Computed values

Task: estimate the r2SCAN meta-GGA result for In4Sb2S9 (space group P-3c1, No. 165).
Answer: B0 76 GPa

Task: estimate the r2SCAN meta-GGA result for Gd2Ti2O5Se2 (space group I4/mmm).
Answer: G 55 GPa and E-modulus 138 GPa

Q: What does r2SCAN meta-GGA give for SrY2Zr6N9 (space group P-31m, No. 162)?
A: The B0 is 217 GPa.

Q: What does r2SCAN meta-GGA give for wolframite-type ScNbO4 (space group P2/c, No. 13)?
A: The G is 69 GPa and the E-modulus is 184 GPa.